Simulation summary

Compound  System  Functional  Remark  Result
S-doped BAs (F-43m, 3.12% of As sites substituted, 1.1×10²¹ cm⁻³)  periodically repeated neutral dopants, lattice constants fixed at the undoped r2SCAN values, no SOC  DFT-r2SCAN  not checked against measurements  Fermi level referenced to the CBM in the charged, jellium-compensated undoped cell with as many conduction electrons 0.301 eV
rutile GeO₂ (P42/mnm) with F at 3.12% of the O positions and a dopant density of 2.2 × 10²¹ /cm³  periodically repeated neutral dopants, lattice constants fixed at the undoped r2SCAN values, no SOC  DFT-r2SCAN  not checked against measurements  Fermi level referenced to the CBM in the charged, jellium-compensated undoped cell with as many conduction electrons 1.572 eV
heavily Te-doped Si₃Ge (P-4m2) with 3.12% substitution on the Ge sublattice (3.8×10²⁰ cm⁻³)  ordered alloy, periodic dopants in charge state q = 0, undoped lattice parameters from r2SCAN, w/o SOC  HSE06 on r2SCAN geometries  not checked against measurements; the sampled k-points may miss some valleys  Fermi level position with respect to the conduction band edge (EF − Ec) 0.535 eV
Zn₂SnO₄ (P₄₁₂₂) doped to 3.1×10²¹ cm⁻³ with Ti on the Zn sublattice (12.5% of sites)  dopants: neutral and periodic, site neighbors: 6 O, lattice: undoped r2SCAN, SOC: off  LAK on r2SCAN geometries  not checked against measurements; dopant states pin the Fermi level, so the carrier count is an estimate  electron Fermi energy (EF − Ec) from the unperturbed host band structure at the same carrier concentration 1.762 eV; DOS(EF) of the pristine host under equivalent rigid-band electron doping 3.1e+21 per eV per cm³
Si-doped GaP (F-43m, 7.7×10²⁰ cm⁻³, 3.12% of Ga sites substituted)  periodically repeated neutral dopants, lattice constants fixed at the undoped r2SCAN values, no SOC  TASK on r2SCAN geometries  not checked against measurements; the sampled k-points may miss some valleys  Fermi level position with respect to the conduction band edge (EF − Ec) 0.216 eV
heavily As-doped diamond (Fd-3m, doping concentration 5.5 × 10²¹ cm⁻³, 3.12% of C lattice sites)  periodically repeated neutral dopants, lattice constants fixed at the undoped r2SCAN values, no SOC  LAK on r2SCAN geometries  not checked against measurements  Fermi level referenced to the CBM in the charged, jellium-compensated undoped cell with as many conduction electrons 0.633 eV
GaSb (F-43m) with Ge on 6.25% of the Ga sites (1.1×10²¹ cm⁻³)  periodic array of neutral dopants, at the undoped r2SCAN+rVV10 lattice, no spin-orbit coupling  DFT-r2SCAN  not checked against measurements  electron Fermi energy (EF − Ec) from the unperturbed host band structure at the same carrier concentration 0.659 eV; DOS(EF) of the pristine host under equivalent rigid-band electron doping 6.5e+21 per eV per cm³
anatase TiO₂ (I41/amd) doped with H on 0.781% of the O sites (4.6×10²⁰ cm⁻³)  periodically repeated neutral dopants, lattice constants fixed at the undoped r2SCAN values, no SOC  LAK on r2SCAN geometries  not checked against measurements  Fermi level referenced to the CBM in the charged, jellium-compensated undoped cell with as many conduction electrons 0.206 eV
ZnO:H (P6_3mc, N_H = 5.9×10²⁰ cm⁻³, substitutional on 1.39% of the O sublattice)  periodically repeated neutral dopants, lattice constants fixed at the undoped r2SCAN values, no SOC  DFT-r2SCAN  not checked against measurements  Fermi level referenced to the CBM in the charged, jellium-compensated undoped cell with as many conduction electrons 0.872 eV